{"formula": "scandium cobalt silicide (Sc2CoSi2)", "sg": "C2/m, no. 12", "xc": "r²SCAN", "G-modulus [GPa]": 84.2, "E-modulus [GPa]": 205, "Poisson coefficient": 0.22, "density [g/cm3]": 4.24, "modulus of hydrostatic compression [GPa]": 121, "elastic anisotropy (universal index)": 0.07}
{"formula": "cesium gadolinium copper sulfide (CsGd2CuS4)", "sg": "Cmcm, no. 63", "xc": "r2SCAN+rVV10", "hole effective mass along [100] [m₀]": 1.1, "c-axis hole mass mh,c [m₀]": 3.6, "hole eff. mass (b direction) [m₀]": 7.4}
{"formula": "intermetallic TiPd5Al4", "sg": "P4/mmm, no. 123", "xc": "r²SCAN", "plasma frequency [eV]": 5.76, "root-mean-square Fermi velocity [×10⁵ m/s]": 6.48, "ρλ [×10⁻¹⁶ Ω m²]": 10.3, "ħω_p,min [eV]": 4.41, "plasma frequency along the direction where it is highest [eV]": 6.32, "ρ0λ along the best axis [×10⁻¹⁶ Ω m²]": 8.46}
{"formula": "potassium uranium bromide (K2UBr6)", "sg": "P-31m, no. 162", "xc": "r2SCAN+rVV10", "magnitude of the Br quadrupole coupling constant [MHz]": 61.7, "highest nuclear quadrupole resonance frequency of bromine [MHz]": 30.9}